Compound & Space group & System & Theory & Minimum F-Mo distance [Å] & Minimum F-C distance [Å] & Distance from F to the nearest ideal C lattice site (vacant) [Å] & Distance from F to the nearest Mo vacancy [Å] \\
\hline
molybdenum monocarbide & P$\bar{6}$m2 & fluorine trapped by the molybdenum vacancy, F surrounded by 5 Mo and 4 C, with matrix C pushed off the regular sites & r2SCAN & 2.23 & 2.82 & 0.06 & 2.1 \\